First-principles data

- Mg2NiH4 (I-42m): r2SCAN+rVV10 magnetic moment 0.0 μB/atom
- CsPaF6 (R-3): r2SCAN+rVV10 magnetic moment 0.0 μB/atom
- Ca4NiN3 (Amm2): the learned potential PET-OMATPES, at its own relaxed structure and not DFT's volume in a learned potential, at its own relaxed structure 18.65 Å³ per atom, formation energy in a learned potential, at its own relaxed structures -0.806 eV per atom, energy above rivals in a learned potential, at its own relaxed structures 54 meV per atom
- rubidium cyanate (RbOCN) (P4/mmm): HSE06 theoretical least direct gap 5.62 eV
- AgPH2Se2 (C2/m): r2SCAN, averaged at 300 K mean hole mass 0.90 mₑ
- Pd4CuInGe (P4/mmm): r2SCAN formation energy -0.5 eV/atom
- HfZrCu (Fmmm): r2SCAN formation energy -0.1 eV/atom
- CsAuZn2 (R-3m): phonons alone in PBEsol, at 300 K mean free path of electrons at 300 K 8.0 nm
- PdSc2RuTe2 (P-4m2): r2SCAN density-of-states mass of the electrons 0.78 mₑ, electron mass in the lightest direction 0.44 mₑ, electron mass in the heaviest direction 2.30 mₑ, electrons' distance to the next band at their edge 0.29 eV, density-of-states mass of the holes 0.93 mₑ, hole mass in the lightest direction 0.34 mₑ
- LiCdSb (F-43m): r2SCAN electronic permittivity by r2SCAN 16.13
- cubic potassium magnesium chloride: HSE06 volume 25 Å³/atom
- HfFe4P12 (Im-3): r2SCAN magnetic moment 0.0 μB/atom
- PbLa2S4 (I-42d): r2SCAN+rVV10 (remark: without LO-TO splitting) highest zone-center phonon 282 cm-1
- YRu2RhB (P4/mmm): PBEsol volume 14 Å³/atom
- Ruddlesden–Popper NaNdTiO4 (P4/nmm): r2SCAN (remark: without LO-TO splitting) highest zone-center phonon 905 cm-1
- NaMgHg2 (Fm-3m): r2SCAN resistivity at 300 K of a square wire 8 nm wide in r2SCAN 22.1 μΩ cm